Calculated properties

BaPdScSe3 in Pnma was studied in r2SCAN+rVV10, where its calculated bandgap energy equals 0.00 eV.